Calculated properties

B$_{2}$Mg$_{2}$Rh$_{5}$V(310) surface (space group P4/mbm) by DFT (PBEsol) -> surface energy per unit area 2.33 J/m^2
ZnSiSb2 (space group I-42d), (101) surface by r²SCAN+rVV10 (remark: may be polar) -> surface energy per unit area 0.85 J/m^2
Ni7PdGe8 (space group P-1), (10-1) surface, no spin by DFT (r2SCAN) -> surface energy per unit area 1.41 J/m^2
epsilon-Ag3Sn (space group Pmmn), (010) surface by DFT (r2SCAN) -> surface energy per unit area 0.80 J/m^2